DFT results

* MFM capacitor at 0 V (ferroelectric: Pca21 Hf0.5Zr0.5O2 (001), both electrodes: Si-terminated CoSi2 (001)), 8 cation planes thick, ordered alloy, fluorite-type CoSi2 strained to fit the film, abrupt single-domain model, polarization counted from cubic fluorite, with 1 O added for each outermost cation at its top interface: TASK on r2SCAN+rVV10 geometries (remark: not checked against measurements; the electrode is strained by up to 5.1%; an electrode reconstructed) up-minus-down polarization difference in n-type SBH, averaged over both electrodes -0.17 eV